Computed values

r2SCAN run on La4CoInTe (Cmcm) finished: n(La 5d) per atom summed over filled states = 2.2, normalized first moment of the occupied La 5d projected density of states about EF = -1.92 eV, n(La 4f) per atom summed over filled states = 0.2, normalized first moment of the occupied La 4f projected density of states about EF = -1.42 eV, n(Co 3d) per atom summed over filled states = 7.9, normalized first moment of the occupied Co 3d projected density of states about EF = -2.20 eV